Simulation summary

Q: What does Eliashberg theory (on r2SCAN's linear response, with PBEsol's spin-orbit correction) give for Zr3SnO (space group No. 63)?
A: The ξ_0 (clean limit) is 84.1 nm, the λ_ep⟨(ħω)²⟩ in r²SCAN, including any correction for spin–orbit coupling is 334 meV² and the Allen-Dynes logarithmic average frequency ω_ln (r2SCAN, any SOC correction included) is 17.2 meV.